(1 0 0) CoLi2SiO4 surface [Pna2_1, no. 33], top layer LiCoO2, then SiO; r²SCAN+U; surface energy per unit area 1.00 J m⁻²
(0 1 0) Ag2SiS3 surface [P2_1/c, no. 14], top layer Ag, then S, a half-occupied layer of S, S, Si and Ag; r2SCAN; surface energy per unit area 0.39 J m⁻²
(0 0 1) Ga2CuS4 surface [P-42m, no. 111], top layer a half-occupied layer of Cu, then 2 S; r2SCAN; surface energy per unit area 0.38 J m⁻²
(1 1 -1) C6H12CaMnO12 surface [C2/c, no. 15], top layer H (out of CaCH2O), then O, HO (out of H2O), H (out of H2O), CaCHO (out of CaCH2O) and HO; r²SCAN+U+rVV10; surface energy per unit area 0.48 J m⁻²
(0 0 1) CdCu2GeTe2Se2 surface [C2, no. 5], top layer a half-occupied layer of Cd, then Te; r²SCAN+rVV10; surface energy per unit area 0.59 J m⁻²
(0 1 0) Nb2BN surface [Cmcm, no. 63], top layer N, then Nb; r2SCAN; surface energy per unit area 1.69 J m⁻²
(1 1 0) CuBS2 surface [I-42d, no. 122], top layer S, then CuB; r2SCAN; surface energy per unit area 0.36 J m⁻²
(0 1 0) BiYO4 surface [P2/c, no. 13], top layer 2 O, then Y; r2SCAN; surface energy per unit area 1.04 J m⁻²
(2 1 0) ZrP2 surface [Pnma, no. 62], top layer Zr, then 2 P; r2SCAN; surface energy per unit area 1.14 J m⁻²
Mg2CdTeSe2 [Cmc21], (110) surface, ending in MgSe over CdTe; r²SCAN+rVV10; surface energy per unit area 0.47 J m⁻²
(0001) TiPr3Sb5 surface [P6_3/mcm, no. 193], top layer a half-occupied layer of TiSb2, then Pr3Sb3; r²SCAN+rVV10; surface energy per unit area 1.04 J m⁻²
(1 -2 0) C2H10Ga2Ge4N2O12 surface [P-1, no. 2], top layer 2 O, then 2 H; r²SCAN+rVV10; surface energy per unit area 0.75 J m⁻²
Ca5CuO6 [C2/m], (131) surface, ending in Ca5CuO6 over Ca5CuO6; r2SCAN; surface energy per unit area 0.69 J m⁻²
(1 2 1) Pd4Mn surface [I4/m, no. 87], top layer Pd4Mn, then Pd4Mn; r2SCAN; surface energy per unit area 1.50 J m⁻²
(2 1 1) AlAuSe2 surface [P4_2/m, no. 84], top layer Al, then Se; r²SCAN+rVV10; surface energy per unit area 0.36 J m⁻²
(1 0 0) SnCsSe3 surface [P-1, no. 2], top layer Se, then CsSnSe; r²SCAN+rVV10; surface energy per unit area 0.27 J m⁻²
NbSiAs [P4/nmm], (001) surface, ending in As over Nb; r2SCAN; surface energy per unit area 0.93 J m⁻²
(1 1 1) BiSrSe2F surface [P4/nmm, no. 129], top layer a half-occupied layer of F, then Se; r²SCAN+rVV10; surface energy per unit area 0.58 J m⁻²
(0001) V2MnAg2BaO8 surface [P-3, no. 147], top layer a half-occupied layer of Ba, then O; r²SCAN+U; surface energy per unit area 0.62 J m⁻²
(10-10) PbZr2C MAX phase surface, top layer Pb (out of Zr2Pb), then 2 Zr (out of Zr2Pb) and 2 C; r2SCAN; surface energy per unit area 1.48 J m⁻²
(10-11) Th3N4 surface [R-3m, no. 166], top layer N, then Th; r2SCAN; surface energy per unit area 1.49 J m⁻²
(1 0 0) Al4CuPdY2 surface [Amm2, no. 38], top layer a half-occupied layer of YCu, then Al; r2SCAN; surface energy per unit area 1.84 J m⁻²
(1 0 0) CuCaF4 surface [I4/mcm, no. 140], top layer 2 F, then CaCu; r2SCAN; surface energy per unit area 0.63 J m⁻²
Y4Ag2GaAl [R-3m], (10-11) surface, ending in half a plane of Al over Y; r2SCAN; surface energy per unit area 1.32 J m⁻²
(0001) PdSrTeO6 surface [P312, no. 149], top layer a half-occupied layer of Sr, then 3 O; r2SCAN; surface energy per unit area 0.99 J m⁻²
(0 0 1) orthorhombic GaLaO3 surface [Pnma, no. 62], top layer 2 O, then O; r2SCAN; surface energy per unit area 1.38 J m⁻²
(1 0 0) CdBeSi2P4 surface [I-4, no. 82], top layer 2 P, then BeCdSi2; r2SCAN; surface energy per unit area 0.88 J m⁻²
Ca2AgSi3 [Fmmm], (010) surface, ending in half a plane of Ca over AgSi3; r2SCAN; surface energy per unit area 1.13 J m⁻²
(0 0 1) BiSrS2F surface [P4/nmm, no. 129], top layer S, then Bi; r²SCAN+rVV10; surface energy per unit area 0.28 J m⁻²
KZnSb [P63/mmc], (11-24) surface, ending in KZnSb over KZnSb; r²SCAN+rVV10; surface energy per unit area 0.52 J m⁻²
(0 1 1) Ag2VO8P2 surface [P2_1/c, no. 14], top layer a half-occupied layer of O, then a half-occupied layer of O and Ag2O; r²SCAN+U; surface energy per unit area 0.54 J m⁻²
(2 1 1) beta-Ca surface, top layer a half-occupied layer of Ca, then Ca; r2SCAN; surface energy per unit area 0.56 J m⁻²